Compound; System; Method; Remark; Initial-state O 1s binding-energy shift (relative to its element's mean in the defect-free film) [eV]; Initial-state O 1s binding-energy shift (relative to the same atom without the defect) [eV]
melt-quenched amorphous InGaZnO₄ (quench rate 3 K/ps); "O atom (bonded to 3 In and 1 Ga; to 2 In and 1 Ga without the defect; 2.48 Å from the defect) at interstitial H (charge -1; as a hydroxyl; nearest metals Ga at 2.4 Å, In at 2.7 Å, Ga at 2.7 Å, In at 2.9 Å and Ga at 3.2 Å)"; r²SCAN; "not checked against measurements; a learned potential made the glass; it may ionize in a larger cell; metals trap two of the electrons, and in HSE06 such forms are almost never as stable as charge +1; without the cell's charged background, about 0.2 eV higher per unit of positive charge; with the core hole its sign may differ"; -0.41; 0.00
amorphous In-Ga-Zn oxide (In:Ga:Zn = 4:2:3); "O atom (bonded to 1 In, 1 Ga and 1 Zn; 3.31 Å from the defect) at an O vacancy holding one H (charge +1; as H on metal; the missing O was bonded to 2 In and 1 Ga; nearest metals Ga at 1.7 Å, In at 2.2 Å, In at 2.3 Å, Zn at 2.7 Å and Zn at 3.5 Å)"; r²SCAN; "not checked against measurements; a learned potential made the glass; without the cell's charged background, about 0.2 eV higher per unit of positive charge; with the core hole its sign may differ"; 0.16; 0.01
amorphous indium gallium zinc oxide with an atomic ratio of In:Ga:Zn = 2:1:2; "O atom (bonded to 3 In; to 3 In and 1 Ga without the defect; 2.86 Å from the defect) at an O vacancy (charge +2; the missing O was bonded to 2 In and 2 Zn; nearest metals In at 2.4 Å, Zn at 2.7 Å, In at 2.8 Å, Zn at 3.2 Å and In at 3.6 Å)"; r²SCAN; "not checked against measurements; a learned potential made the glass; includes a lasting rearrangement of the glass; without the cell's charged background, about 0.2 eV higher per unit of positive charge; with the core hole its sign may differ"; -0.20; -0.27